Simulation summary

With DFT-r2SCAN, we obtain for hexagonal tantalum diboride (T = 300 K) a 100 × F_cubic/F_harmonic at classical thermal displacements of 14, a percentage share of four-phonon interactions in the scattering of heat-conducting phonons of 9 and a percentage of κ_lat carried by phonon coherences of 0.00.

Calculations on BaZnCr₂O₈ (space group R3̄, no. 148) (T = 300 K) with DFT-r2SCAN yield a 100 × F_cubic/F_harmonic at classical thermal displacements of 14, a percentage share of four-phonon interactions in the scattering of heat-conducting phonons of 12 and a percentage of κ_lat carried by phonon coherences of 16.

Calculations on CaAu₂O₄ (space group I4₁/a, no. 88) (T = 300 K) with DFT-r2SCAN yield a 100 × F_cubic/F_harmonic at classical thermal displacements of 14, a percentage share of four-phonon interactions in the scattering of heat-conducting phonons of 4 and a percentage of κ_lat carried by phonon coherences of 2.

With DFT-r2SCAN, we obtain for clathrate-I silicon (T = 300 K) a 100 × F_cubic/F_harmonic at classical thermal displacements of 15, a percentage share of four-phonon interactions in the scattering of heat-conducting phonons of 5 and a percentage of κ_lat carried by phonon coherences of 1.

With r2SCAN+U, we obtain for BaNi(SeO₄)₂ (space group R3̄, no. 148) (T = 300 K) a 100 × F_cubic/F_harmonic at classical thermal displacements of 16, a percentage share of four-phonon interactions in the scattering of heat-conducting phonons of 9 and a percentage of κ_lat carried by phonon coherences of 10.

With r2SCAN+rVV10, we obtain for BaGa2Te2S2 (space group Cccm) (at 600 K) a 100 × F_cubic/F_harmonic at classical thermal displacements of 27, a percentage share of four-phonon interactions in the scattering of heat-conducting phonons of 20 and a percentage of κ_lat carried by phonon coherences of 16.

Calculations on EuPSe₃ (space group P2₁/c, no. 14) (T = 300 K) with r2SCAN+rVV10 yield a 100 × F_cubic/F_harmonic at classical thermal displacements of 19, a percentage share of four-phonon interactions in the scattering of heat-conducting phonons of 6 and a percentage of κ_lat carried by phonon coherences of 10.

With DFT-r2SCAN, we obtain for Ca₂MgMnSe₄ (space group P2/m, no. 10) (T = 300 K) a 100 × F_cubic/F_harmonic at classical thermal displacements of 20, a percentage share of four-phonon interactions in the scattering of heat-conducting phonons of 17 and a percentage of κ_lat carried by phonon coherences of 9.